| crystal | symmetry | method | remark | maximum zone-center phonon frequency (no LO-TO splitting) [cm⁻¹] |
|---|---|---|---|---|
| KGaSe<sub>2</sub> (potassium gallium selenide) | I-42d | PBEsol | without LO-TO splitting | 253 |